DFT-r2SCAN predicts that In5GaAs2Sb4 (space group Cm) has an energy of formation of -0.27 eV per atom. DFT-HSE06 gives monoclinic SrSn5Te6 (space group C2/m, #12) (remark: doubtful: it includes the strain energy of another functional's geometry) an energy of formation of -0.53 eV per atom. DFT (LDA) gives YAgTeS (space group Cmm2) an energy of formation of -1.20 eV per atom. DFT-HSE06 predicts that Sn2Pb3HgSe6 (space group C2/m) (remark: doubtful: it includes the strain energy of another functional's geometry) has an energy of formation of -0.44 eV per atom. MACE-MPA-0 (machine-learned potential) predicts that NbRh8 (space group I4/mmm) has an energy of formation of -0.21 eV per atom. PET-OMAD-S (machine-learned potential) predicts that tetragonal TaAg8 (space group I4/mmm, #139) has an energy of formation of 0.20 eV per atom. optPBE-vdW gives VMoCu10 (space group C2/m) (remark: doubtful: it includes the strain energy of another functional's geometry) an energy of formation of 0.22 eV per atom. DFT-PBEsol predicts that tetragonal PuIn (space group P4/mmm, #123) (remark: doubtful) has an energy of formation of -0.38 eV per atom. DFT-HSE06 predicts that hexagonal CaLaPt4In2 (space group P-6m2, #187) (remark: doubtful: it includes the strain energy of another functional's geometry) has an energy of formation of -0.95 eV per atom. WC predicts that tetragonal Sc2TiAs3 (space group I4/mmm, #139) (remark: doubtful: it includes the strain energy of another functional's geometry) has an energy of formation of -1.26 eV per atom. DFT-r2SCAN predicts that beta-RbCO2 has an energy of formation of -1.69 eV per atom. SG4 gives ScZr2Bi (space group Cmcm) (remark: doubtful: it includes the strain energy of another functional's geometry) an energy of formation of -0.44 eV per atom.